DFT results

## Fe6GaSn (P4/mmm), at 10 GPa
DFT (PBEsol) results
V/N: 12 Å^3/atom

## rubidium copper oxide (RbCuO) (I4/mmm)
DFT (r2SCAN) results
conduction-band effective mass: 0.52 m0